Simulation summary

We ran rev-vdW-DF2 on an ordered monolayer of the carboxylic acid C12H24O2 (R-COOH → RCOO* + H*, R = undecyl, H* on a surface anion) on bare Cu2O(111) (3.23 molecules per nm², 1 per cell) (remark: not checked against measurements; a non-stoichiometric surface may be more stable; protons moved, so the layer isn't quite the equation's product; includes a rearrangement of the surface) and found that its monolayer formation energy per molecule from the uncoated substrate and the vapor (negative values favorable) is -2.33 eV and its grafting energy per unit area from the vapour onto the ungrafted surface (negative = favourable) is -7.5 eV/nm².